## ordered Sn$_{0.5}$Si$_{0.25}$Ge$_{0.25}$O$_{2}$ (P1)
PBEsol results
average volume per atom: 16.7 Å3/atom

## H6 Mg2 Os1 (Fm$\bar{3}$m), (111)-oriented surface, 3.8 Å thick film
PBEsol results
theoretical direct band gap: 3.774 eV

## Ge2 Th3 (P4/mbm)
PBEsol results
mean density of states in a window of roughly ±0.2 eV centred on E$_{F}$: 0.835 states/eV per atom

## Sb2 Si1 Zn1 (R3m), (11$\bar{2}$0)-oriented surface, 8.6 Å thick film
PET-OMat-S (machine-learned potential) results
specific surface energy: 0.39 J/m²

## Cd1 P2 S6 Sn1 (R$\bar{3}$), nanosheet, 1L
PET-OMAD-S (machine-learned potential) results
remark: doubtful: it includes the strain energy of another functional's geometry
cleavage energy E$_{cl}$: 0.03 J/m²

## AlB2-type magnesium diboride, neutral hydrogen in an interstitial position, 24-atom simulation cell, B-rich chemical potentials
PBE results
remark: doubtful: it includes the strain energy of another functional's geometry
formation energy: 0.92 eV

## AlCl3 (C2/m), sheet, 3 layers
r2SCAN+D4 results
theoretical direct band gap: 6.049 eV

## ordered AgGa$_{0.5}$Al$_{0.5}$O$_{2}$ (P$\bar{3}$m1), silicon substitutional on gallium, 1 out of 4
MACE-MPA-0 (machine-learned potential) results
substitution energy E$_{sub}$: -1.80 eV

## Ga4P2SbAs (I-4)
r2SCAN results
lattice parameter along the a axis: 5.678 Å
c lattice constant: 11.31 Å

## Al6 Co1 Cu2 Ir3 (Amm2), ruthenium substitutional on iridium (next to 8 Al, 4 Cu and 2 Ir), 16.7% Ru-doped
PBEsol results
lattice parameter along the a axis: 5.908 Å
cell parameter along the b axis: 4.166 Å
c lattice constant: 12.55 Å
⟨d⟩ from the doped site to its 14 NNs: 2.716 Å
relative change in volume per atom: -0.186 %

## ordered CdS$_{0.8}$Se$_{0.2}$ (R3m)
r2SCAN results
lattice parameter along the a axis: 4.191 Å
c lattice constant: 51.38 Å
ρ$_{calc}$: 4.904 g/cm³
average nearest-neighbor distance ⟨d$_{NN}$⟩: 2.554 Å
shortest interatomic distance: 2.540 Å

## Ag1 Al3 Cu1 (P3m1)
PET-MAD-S 1.6 (machine-learned potential) results
remark: without LO-TO splitting
highest phonon wavenumber at q = 0 (without LO–TO splitting): 332 cm⁻¹

## Cd1 Li2 O4 Si1 (C222$_{1}$)
HSE06@PBE results
theoretical band gap E$_{g}$: 4.42 eV

## hexagonal Pd$_{2}$Ge (P$\bar{6}$2m)
PBEsol results
mean density of states in a window of roughly ±0.4 eV centred on E$_{F}$: 0.232 states/eV per atom

## Ta$_{2}$O$_{5}$ (tantalum(V) oxide), (010) slab, thickness: approx. 13 Å
LDA results
ionisation energy: 5.95 eV

## ZnSnN$_{2}$ (zinc tin nitride) (Pca2$_{1}$), (100)-oriented surface, 14.8 Å thick film
PBE results
specific surface energy: 1.12 J/m²